Ca3RhPd2 [Cmmm, orthorhombic]
functional: r²SCAN
states at the Fermi level per eV per atom of its element (Ca 3d): 0.24
states at the Fermi level per eV per atom of its element (Rh 4d): 0.33
states at the Fermi level per eV per atom of its element (Pd 4d): 0.14

ScZrFe10 [Pmmm, orthorhombic]
functional: r²SCAN
states at the Fermi level per eV per atom of its element (Sc 3d): 0.33
states at the Fermi level per eV per atom of its element (Zr 4d): 0.37
states at the Fermi level per eV per atom of its element (Fe 3d): 0.41